MS2 gives monoclinic Al₄PAsSb₂ (Cm) (remark: doubtful) an average electron effective mass of 0.17 m0.
revTPSS predicts that a sheet of In₃AlGa₂Se₆ has an average electron effective mass of 0.19 m0.
r2SCAN+D3(BJ)-ATM predicts that monoclinic Ga₆Sb₄AsP (Cm) has an average electron effective mass of 0.04 m0.
DFT-PBE predicts that orthorhombic NaLi₂Ag₂F₅ (Imm2) has an average electron effective mass of 0.54 m0.
r2SCAN+rVV10 gives triclinic Ga₄Sc₃AlO₁₂ (P1) an average electron effective mass of 0.38 m0.
r2SCAN+D3(BJ) gives a sheet of orthorhombic MgSn₅O₆ (Pmm2) (2 layers) an average electron effective mass of 0.52 m0.
TASK predicts that rhombohedral Zn₂HfSnO₆ (R3) has an average electron effective mass of 0.36 m0.
PBE+D3(BJ) predicts that monoclinic CsRb₃As₄O₈ (Pm) (remark: doubtful: the k-points may have missed a band edge, or a crossing of bands) has an average electron effective mass of 2.99 m0.
PBE+D3(BJ) predicts that a sheet of orthorhombic zirconium nitride bromide (Pmmn) (3 layers) has an average electron effective mass of 0.32 m0.
MS2 gives a sheet of ordered GaSe₀.₆₂₅S₀.₃₇₅ an average electron effective mass of 0.36 m0.
DFT-r2SCAN predicts that monoclinic GeSn₂N₄ (P2₁/m) has an average electron effective mass of 0.15 m0.
DFT-r2SCAN predicts that tetragonal Ba₂TiPbO₆ (P4mm) has an average electron effective mass of 0.43 m0.
r2SCAN+SOC predicts that orthorhombic Cs₂PtCl₃F₃ (Fmm2) (remark: doubtful) has an average electron effective mass of 1.19 m0.
DFT-PBEsol gives trigonal BaSr₂Ti₃O₉ (P3m1) an average electron effective mass of 0.68 m0.
r2SCAN+D3(BJ) gives a sheet of trigonal ScAgP₂S₆ (P3̄1c) (2 layers) an average electron effective mass of 2.91 m0.
r2SCAN+rVV10 predicts that a sheet of SnSSe (Cm) (2 layers) (remark: doubtful) has an average electron effective mass of 0.34 m0.
DFT-r2SCAN gives MgCd3O4 (Pm) an average electron effective mass of 0.17 m0.
WC predicts that Y3NbO7 (Cmcm) (remark: doubtful) has an average electron effective mass of 1.82 m0.
GLLB-SC predicts that a sheet of hexagonal tungsten disulphide (P6₃/mmc) (2 layers) has an average electron effective mass of 0.62 m0.
DFT (LDA) gives orthorhombic CsRbAl₂As₂O₇ (Imm2) an average electron effective mass of 1.15 m0.
optB86b-vdW predicts that orthorhombic scandium aluminate (Imma) has an average electron effective mass of 1.61 m0.
rev-vdW-DF2 predicts that a sheet of monoclinic Sn₂Ge₂SSe₃ (Pm) (1 layer) has an average electron effective mass of 0.21 m0.
PBEsol+D3(BJ) gives a sheet of In3GaTe4 (Pm) (2 layers) an average electron effective mass of 0.13 m0.
r2SCAN+D3(BJ) gives a sheet of HfZrSe4 (P2/c) (1 layer) (remark: doubtful) an average electron effective mass of 0.38 m0.
DFT-PBE predicts that tetragonal BaSrHf₂O₆ (I4̄2m) has an average electron effective mass of 0.63 m0.
rVV10 predicts that monoclinic Sn₂PtS₃Se₃ (Cm) (remark: doubtful) has an average electron effective mass of 0.58 m0.
DFT-r2SCAN gives a sheet of monoclinic Sn₃S₂Se₄ (C2/m) (1 layer) (remark: doubtful) an average electron effective mass of 0.34 m0.
DFT-PBEsol predicts that CsK3Cl2I2 (I4/mmm) has an average electron effective mass of 0.37 m0.
DFT-r2SCAN gives a sheet of WMoSe4 (Pmma) (1 layer) (remark: doubtful) an average electron effective mass of 0.50 m0.
DFT-PBEsol gives rhombohedral Ag₂Bi₂SeS₃ (R3̄m) (remark: doubtful: the gap is so narrow that the bands may be inverted) an average electron effective mass of 0.23 m0.
DFT-PBE gives monoclinic yttrium niobate (P2₁) an average electron effective mass of 1.48 m0.
DFT-PBE predicts that orthorhombic CdAlCrS₄ (Imma) has an average electron effective mass of 0.41 m0.